DFT results

Q: What does r²SCAN give for PdAgZn4 (C2/m)?
A: The 400–700 nm absorption cross section per volume of a sphere in water in the small-particle limit is 22 μm²/μm³ and the 700–1350 nm absorption cross section per volume of a sphere in water in the small-particle limit is 2.4 μm²/μm³.

Q: What does r²SCAN give for Zn12Bi (I4/mmm, No. 139)?
A: The 400–700 nm absorption cross section per volume of a sphere in water in the small-particle limit is 4.7 μm²/μm³ and the 700–1350 nm absorption cross section per volume of a sphere in water in the small-particle limit is 1.2 μm²/μm³.

Task: estimate the r²SCAN result for MgCo4B4 (P42/nmc).
Answer: 400–700 nm absorption cross section per volume of a sphere in water in the small-particle limit 15 μm²/μm³ and 700–1350 nm absorption cross section per volume of a sphere in water in the small-particle limit 4.2 μm²/μm³

Task: estimate the r²SCAN result for Ca8Au2N3 (C2/m).
Answer: 400–700 nm absorption cross section per volume of a sphere in water in the small-particle limit 15 μm²/μm³ and 700–1350 nm absorption cross section per volume of a sphere in water in the small-particle limit 21 μm²/μm³

Q: What does r²SCAN give for MoIr2Ge3 (Pmc2_1, No. 26)?
A: The 400–700 nm absorption cross section per volume of a sphere in water in the small-particle limit is 12 μm²/μm³ and the 700–1350 nm absorption cross section per volume of a sphere in water in the small-particle limit is 5.8 μm²/μm³.

Task: estimate the r²SCAN result for V3WMo (C2/m, No. 12).
Answer: 400–700 nm absorption cross section per volume of a sphere in water in the small-particle limit 11 μm²/μm³ and 700–1350 nm absorption cross section per volume of a sphere in water in the small-particle limit 4.2 μm²/μm³

Task: estimate the r²SCAN result for LaZn2Ga (Amm2, No. 38).
Answer: 400–700 nm absorption cross section per volume of a sphere in water in the small-particle limit 12 μm²/μm³ and 700–1350 nm absorption cross section per volume of a sphere in water in the small-particle limit 3.7 μm²/μm³

Task: estimate the r²SCAN result for Zr6TiSb2 (P-62m, No. 189).
Answer: 400–700 nm absorption cross section per volume of a sphere in water in the small-particle limit 15 μm²/μm³ and 700–1350 nm absorption cross section per volume of a sphere in water in the small-particle limit 4.1 μm²/μm³

Task: estimate the r²SCAN result for Mg4PtAu (R-3m).
Answer: 400–700 nm absorption cross section per volume of a sphere in water in the small-particle limit 18 μm²/μm³ and 700–1350 nm absorption cross section per volume of a sphere in water in the small-particle limit 3.5 μm²/μm³

Task: estimate the r²SCAN result for Ti4NbNi (P4/mmm, No. 123).
Answer: 400–700 nm absorption cross section per volume of a sphere in water in the small-particle limit 15 μm²/μm³ and 700–1350 nm absorption cross section per volume of a sphere in water in the small-particle limit 3.9 μm²/μm³

Q: What does r²SCAN give for Ca3PtGa3Ge2 (P-62m, No. 189)?
A: The 400–700 nm absorption cross section per volume of a sphere in water in the small-particle limit is 15 μm²/μm³ and the 700–1350 nm absorption cross section per volume of a sphere in water in the small-particle limit is 3.6 μm²/μm³.

Task: estimate the r2SCAN+rVV10 result for tin(II) sulfide (P6_3mc, No. 186).
Answer: 400–700 nm absorption cross section per volume of a sphere in water in the small-particle limit 4.5 μm²/μm³ and 700–1350 nm absorption cross section per volume of a sphere in water in the small-particle limit 0.28 μm²/μm³

Task: estimate the r2SCAN+rVV10 result for Sn3Bi (P4/mmm, No. 123).
Answer: 400–700 nm absorption cross section per volume of a sphere in water in the small-particle limit 3.5 μm²/μm³ and 700–1350 nm absorption cross section per volume of a sphere in water in the small-particle limit 0.74 μm²/μm³

Task: estimate the r²SCAN result for BaAg6Ga2 (P4/mmm, No. 123).
Answer: 400–700 nm absorption cross section per volume of a sphere in water in the small-particle limit 21 μm²/μm³ and 700–1350 nm absorption cross section per volume of a sphere in water in the small-particle limit 4.8 μm²/μm³

Q: What does r²SCAN give for YMgAl3 (Cmcm, No. 63)?
A: The 400–700 nm absorption cross section per volume of a sphere in water in the small-particle limit is 9.6 μm²/μm³ and the 700–1350 nm absorption cross section per volume of a sphere in water in the small-particle limit is 4.2 μm²/μm³.

Task: estimate the r²SCAN result for Y5Au4Zn (P4/mmm, No. 123).
Answer: 400–700 nm absorption cross section per volume of a sphere in water in the small-particle limit 27 μm²/μm³ and 700–1350 nm absorption cross section per volume of a sphere in water in the small-particle limit 7.4 μm²/μm³